Calculated properties

Compound & Symmetry & Case & Functional & Remark & Result \\
\hline
InP (indium phosphide) & F$\bar{4}$3m, cubic & tin on the indium sublattice at the P-core 30° Shockley partial dislocation, Burgers vector 1/6⟨112⟩, line along ⟨110⟩, glide plane (111), core structure: glide set, with its core atoms paired along the line, one defect per 16.7 Å of line & HSE06 on r²SCAN geometries & not checked against measurements & most stable charge state (at the core, Fermi level at mid-gap) 1 e; most stable charge state (in the bulk, Fermi level at mid-gap) 1 e \\
SiC & P6$_3$mc, hexagonal & C replacing Si at the C-core Frank partial of vacancy type, 4H, 1/4[0001] Burgers vector, ⟨11-20⟩ line, (0001) fault, lowest core configuration found, one defect per 12.3 Å of dislocation line & HSE06 on r²SCAN geometries & not checked against measurements & most stable charge state (at the core, Fermi level at mid-gap) 0.00 e; most stable charge state (in the bulk, Fermi level at mid-gap) 0.00 e; transition level above the bulk valence band (+2/+1, at the core) 1.14 eV; transition level above the bulk valence band (+1/0, at the core) 1.22 eV \\
an extra Co atom in amorphous HfAl2O5 & - & Fermi level at mid-gap & HSE06 on r²SCAN geometries & not checked against measurements; a learned potential made the glass & most stable charge state 2 e \\
GaN & P63mc & Ti on Ga's site at the perfect basal screw dislocation, Burgers vector 1/3⟨11-20⟩, line along ⟨11-20⟩, core structure: shuffle set, in the middle of a six-membered ring, one defect per 12.7 Å of line & HSE06 on r²SCAN geometries & not checked against measurements & most stable charge state (at the core, Fermi level at mid-gap) 1 e; most stable charge state (in the bulk, Fermi level at mid-gap) 1 e; transition level above the bulk valence band (+1/0, at the core) 2.48 eV \\
Si & Fd$\bar{3}$m, cubic & substitutional Re on the Si site at the 90° Shockley partial dislocation, Burgers vector 1/6⟨112⟩, line along ⟨110⟩, glide plane (111), core structure: glide set, with the double-period reconstruction, one defect per 15.4 Å of line & HSE06 on r²SCAN geometries & not checked against measurements & most stable charge state (at the core, Fermi level at mid-gap) -1 e; most stable charge state (in the bulk, Fermi level at mid-gap) -1 e; transition level above the bulk valence band (0/-1, at the core) 0.33 eV; transition level above the bulk valence band (0/-1, in the bulk) 0.48 eV \\
Y interstitial in a-AlN & - & E$_F$ − E$_{VBM}$ = E$_g$/2 & r²SCAN+rVV10 on r²SCAN geometries & not checked against measurements; a learned potential made the glass & most stable charge state 1 e \\
GaAs (gallium arsenide) & F$\bar{4}$3m, cubic & nitrogen on the arsenic sublattice at the Ga-core 90° Shockley partial dislocation, Burgers vector 1/6⟨112⟩, line along ⟨110⟩, glide plane (111), core structure: glide set, with the double-period reconstruction, one defect per 16.0 Å of line & HSE06 on r²SCAN geometries & not checked against measurements & most stable charge state (at the core, Fermi level at mid-gap) 0.00 e; most stable charge state (in the bulk, Fermi level at mid-gap) 0.00 e \\
Hf interstitial in a-Si$_3$N$_4$ & - & E$_F$ − E$_{VBM}$ = E$_g$/2 & DD-PBE0 on r²SCAN geometries & not checked against measurements; a learned potential made the glass; no lower charge was tried; the guest binds to a flaw of the glass in some cells & most stable charge state 0.00 e \\
amorphous BN (sp²-bonded) containing one interstitial Mo atom & - & E$_F$ − E$_{VBM}$ = E$_g$/2 & r²SCAN+rVV10 on r²SCAN geometries & not checked against measurements; the glass is a bond-switching model & most stable charge state 1 e \\
Zn interstitial in a-MgSiO$_3$ & - & E$_F$ − E$_{VBM}$ = E$_g$/2 & PBEsol on r²SCAN geometries & not checked against measurements; a learned potential made the glass & most stable charge state 2 e \\
GaP (gallium phosphide) & F$\bar{4}$3m, cubic & P-site C at the P core of the 90° Lomer dislocation, Burgers vector 1/2⟨110⟩, line along ⟨110⟩, glide plane (001), core structure: 5/7 ring, one defect per 15.4 Å of line & HSE06 on r²SCAN geometries & not checked against measurements; the crystal between the cell's cores is strongly sheared & most stable charge state (at the core, Fermi level at mid-gap) -1 e; most stable charge state (in the bulk, Fermi level at mid-gap) -1 e \\
single Ge impurity atom in glassy SiO$_2$ with 1 OH group to 6 Si & - & E$_F$ − E$_{VBM}$ = E$_g$/2 & HSE06 on r²SCAN geometries & not checked against measurements; the glass is a bond-switching model; no lower charge was tried & most stable charge state 0.00 e \\
extra Rh atom in organosilicate glass (SiCOH) with one methyl group to three Si & - & E$_F$ − E$_{VBM}$ = E$_g$/2 & HSE06 on r²SCAN geometries & not checked against measurements; the glass is a bond-switching model & most stable charge state 0.00 e \\
single Co impurity atom in glassy SiO$_2$ with 1 OH group to 6 Si & - & E$_F$ − E$_{VBM}$ = E$_g$/2 & PBEsol on r²SCAN geometries & not checked against measurements; the glass is a bond-switching model & most stable charge state 1 e \\
Ga interstitial in a-WO$_3$ & - & E$_F$ − E$_{VBM}$ = E$_g$/2 & r²SCAN+rVV10 on r²SCAN geometries & not checked against measurements; a learned potential made the glass & most stable charge state 3 e \\